Within DFT-PBE, Pb3ZrHfSnO9 in Cm (remark: doubtful: it includes the strain energy of another functional's geometry) is found to have a formation energy referenced to the Cm phases of Pb3ZrSn2O9 and Pb3ZrHf2O9 of -4.810 meV per atom.